First-principles data

formula	symmetry	system	method	remark	result
WMn	Pm-3m, No. 221	-	r²SCAN	doubtful: it includes the strain energy of another functional's geometry	formation energy 0.34 eV/atom
In₅Cl₉	R-3c, No. 167	+2.4% (0001) biaxial strain, out-of-plane dimension fixed	DFT-LDA	-	theoretical band gap 2.54 eV
GeBiSbTe₄	R-3m, No. 166	-	DFT-LDA	-	mean electron effective mass 0.10 m_e
Hf₂V	P-6m2, No. 187	-	PW91	-	volume 19.5 Å³/atom
L10 NiFe	-	+3% strain applied along the [001] axis	GGA-PBEsol	without LO-TO splitting	highest zone-center phonon frequency 284 cm-1
Na₄MgAu	I422, No. 97	-	WC	-	formation energy -0.10 eV/atom
Ti₂Pt₂SiGe	P-4m2, No. 115	-2.4% strain applied along the [100] axis	r²SCAN	-	volume 17.0 Å³/atom
HfNi₂Si₂	I4/mmm, No. 139	+3% biaxial strain parallel to (100)	RPBE	-	density of states within about 0.2 eV of the Fermi level 0.569 states/eV per atom